DFT results

At the r²SCAN level, Mg₅Ag₄Ga₄ (I4/m, #87) shows an average Bader volume of Mg of 7.7 Å³, an average Bader volume of Ag of 32.7 Å³ and an average Bader volume of Ga of 19.3 Å³.

At the r²SCAN level, CuZn5 (P-62m) shows an average Bader volume of Cu of 13.4 Å³ and an average Bader volume of Zn of 13.4 Å³.

At the r2SCAN+rVV10 level, La₆SiSb₂Se₃ (C2/m, #12) shows an average Bader volume of La of 24.0 Å³, an average Bader volume of Si of 37.2 Å³, an average Bader volume of Sb of 42.1 Å³ and an average Bader volume of Se of 35.0 Å³.

At the r²SCAN level, ZrAgGa (P-62m) shows an average Bader volume of Zr of 15.8 Å³, an average Bader volume of Ag of 20.1 Å³ and an average Bader volume of Ga of 18.7 Å³.

At the r²SCAN level, La4Rh3Cu (Pmm2) shows an average Bader volume of La of 23.0 Å³, an average Bader volume of Rh of 26.0 Å³ and an average Bader volume of Cu of 21.7 Å³.

According to r²SCAN, Ba2CdIrO6 (Fm-3m) has an average Bader volume of Ba of 22.5 Å³, an average Bader volume of Cd of 12.8 Å³, an average Bader volume of Ir of 10.2 Å³ and an average Bader volume of O of 12.8 Å³.

At the r²SCAN level, MgZrCo (Cmcm, #63) shows an average Bader volume of Mg of 17.2 Å³, an average Bader volume of Zr of 16.6 Å³ and an average Bader volume of Co of 21.9 Å³.

According to r²SCAN, Y₄ZrN₅ (I4/m, #87) has an average Bader volume of Y of 12.9 Å³, an average Bader volume of Zr of 11.9 Å³ and an average Bader volume of N of 15.3 Å³.